{"compound": "the reaction Rh(C2H4)2(acac)(g) + 3 (CH3)2NNH2(g) → Rh(s) + 3 CH3NCH2(g) + 2 C2H4(g) + 3 HCN(g) + 2 CO(g) + 13/2 H2(g)", "system": "acac: acetylacetonate", "method": "ωB97M(2) with measured sublimation enthalpies", "remark": "the same calculation in ωB97M-V missed its lab check", "298 K reaction enthalpy [eV]": 6.00}
{"compound": "reaction Ti(N(CH3)2)3Cp(g) + 13/2 [AlH(CH3)2]2(g) → Al3Ti(s) + Al(CH3)2Cp(g) + 9 Al(CH3)3(g) + 3 HCN(g) + 19/2 H2(g)", "method": "ωB97M(2) with measured sublimation enthalpies and rev-vdW-DF2's formation energy of the solid", "remark": "the same calculation in ωB97M-V missed its lab check", "298 K reaction enthalpy [eV]": 8.68}
{"compound": "reaction Ni(EtCp)2(g) + 4 SiH3Cl(g) → NiSi2(s) + 2 cyclo[C(CCH2)CHCHCHCH](g) + 2 SiCl2(g) + 9 H2(g)", "method": "ωB97M(2) with measured sublimation enthalpies and rev-vdW-DF2's formation energy of the solid", "remark": "the same calculation in ωB97M-V missed its lab check", "298 K reaction enthalpy [eV]": 7.68}
{"compound": "Mo(C6H6)(CO)3(g) + 6 O2(g) → Mo(s) + 6 CO2(g) + 3 CO(g) + 3 H2(g)", "method": "ωB97M(2) with measured sublimation enthalpies", "remark": "the same calculation in ωB97M-V missed its lab check", "298 K reaction enthalpy [eV]": -23.77}
{"compound": "reaction Ru(cymene)(chd)(g) → Ru(s) + cyclo[C(C(CH2)(CH3))CHCHC(CH3)CHCH](g) + C6H6(g) + 2 H2(g)", "system": "chd: 1,3-cyclohexadiene, cymene: p-cymene", "method": "CCSD(T) with measured sublimation enthalpies", "298 K reaction enthalpy [eV]": 0.56}
{"compound": "the reaction Pt(CH3)2(cod)(g) + 1/2 Si2Cl6(g) → PtSi(s) + CH2CHCCH(g) + 1/2 C2H4(g) + 3/2 C2H2(g) + 2 CH3(g) + 3 HCl(g)", "system": "cod: 1,5-cyclooctadiene", "method": "ωB97M(2) with measured sublimation enthalpies and rev-vdW-DF2's formation energy of the solid", "remark": "the same calculation in ωB97M-V missed its lab check", "298 K reaction enthalpy [eV]": 9.72}
{"compound": "the reaction Cu(hfac)2(g) + 8/3 Al(CH3)3(g) → CuAl2(s) + 2/3 Al(hfac)(CH3)2(g) + 4/3 CF2CCHCCF(g) + 8/3 CO(g) + 4 CH4(g) + 4 HF(g)", "system": "hfac: hexafluoroacetylacetonate", "method": "ωB97M-V with measured sublimation enthalpies and rev-vdW-DF2's formation energy of the solid", "remark": "this method missed its lab check", "298 K reaction enthalpy [eV]": 3.63}
{"compound": "reaction MoCl4(g) + 3/2 Si2H6(g) → MoSi2(s) + SiCl4(g) + 9/2 H2(g)", "method": "ωB97M(2) with measured sublimation enthalpies and rev-vdW-DF2's formation energy of the solid", "remark": "the same calculation in ωB97M-V missed its lab check", "298 K reaction enthalpy [eV]": -5.59}
{"compound": "reaction Rh(acac)3(g) + AlI3(g) + 12 H2(g) → RhAl(s) + 15/2 C2H4(g) + 6 H2O(g) + 3 HI(g)", "system": "acac: acetylacetonate", "method": "ωB97M-V with measured sublimation enthalpies and rev-vdW-DF2's formation energy of the solid", "remark": "this method missed its lab check", "298 K reaction enthalpy [eV]": 0.65}
{"compound": "reaction Ir(cod)Cp(g) + 1/4 CH3OH(g) → Ir(s) + cod(g) + CpH(g) + 1/4 CO(g)", "system": "cod: 1,5-cyclooctadiene", "method": "ωB97M-V with measured sublimation enthalpies", "remark": "this method missed its lab check", "298 K reaction enthalpy [eV]": 0.38}
{"compound": "the reaction Ti(N(CH3)2)4(g) + 1/2 [AlI3]2(g) + 3/2 H2(g) → TiAl(s) + 2 HN(CH3)2(g) + 2 CH3NCH2(g) + 3 HI(g)", "method": "ωB97M(2) with measured sublimation enthalpies and rev-vdW-DF2's formation energy of the solid", "remark": "the same calculation in ωB97M-V missed its lab check", "298 K reaction enthalpy [eV]": 6.22}
{"compound": "reaction 3 Mo(CO)6(g) + SiH3CH3(g) → Mo3Si(s) + 18 CO(g) + H2(g) + CH4(g)", "method": "CCSD(T) with measured sublimation enthalpies and rev-vdW-DF2's formation energy of the solid", "298 K reaction enthalpy [eV]": 6.00}
{"compound": "reaction 2 Ni(acac)2(g) + SiHCl3(g) + 3 H2(g) → Ni2Si(s) + 4 CH3C(O)CHCCH2(g) + 3 HCl(g) + 4 H2O(g)", "system": "acac: acetylacetonate", "method": "CCSD(T) with measured sublimation enthalpies and rev-vdW-DF2's formation energy of the solid", "298 K reaction enthalpy [eV]": 6.94}
{"compound": "reaction Ir(EtCp)(cod)(g) + Al(CH3CH(CH2)CH3)3(g) → IrAl(s) + cyclo[C(CCH2)CHCHCHCH](g) + 1/2 CH2CHCCH(g) + 6 CH3CCH(g) + 8 H2(g)", "system": "cod: 1,5-cyclooctadiene", "method": "CCSD(T) with measured sublimation enthalpies and rev-vdW-DF2's formation energy of the solid", "298 K reaction enthalpy [eV]": 16.07}
{"compound": "reaction TiI4(g) + 8 SiH3Cl(g) → TiSi2(s) + 4 SiCl2(g) + 2 SiI2(g) + 12 H2(g)", "method": "CCSD(T) with measured sublimation enthalpies and rev-vdW-DF2's formation energy of the solid", "298 K reaction enthalpy [eV]": 7.95}
{"compound": "reaction NbCl5(g) + 13/12 Si3H8(g) → NbSi2(s) + 5/4 SiCl4(g) + 13/3 H2(g)", "method": "ωB97M(2) with measured sublimation enthalpies and rev-vdW-DF2's formation energy of the solid", "remark": "the same calculation in ωB97M-V missed its lab check", "298 K reaction enthalpy [eV]": -3.75}
{"compound": "reaction 2 Al(C2H5)3(g) + 1/2 [NiCl2]2(g) → Ni(s) + 2 Al(C2H5)2Cl(g) + C2H4(g) + C2H6(g)", "method": "ωB97M-V with measured sublimation enthalpies", "remark": "this method missed its lab check", "298 K reaction enthalpy [eV]": -2.87}
{"compound": "the reaction 3 RhCp(CO)2(g) + 4 SiH3CH3(g) → Rh3Si4(s) + 19/5 CpH(g) + 6 CO(g) + 81/10 H2(g)", "method": "ωB97M(2) with measured sublimation enthalpies and rev-vdW-DF2's formation energy of the solid", "remark": "the same calculation in ωB97M-V missed its lab check", "298 K reaction enthalpy [eV]": 1.11}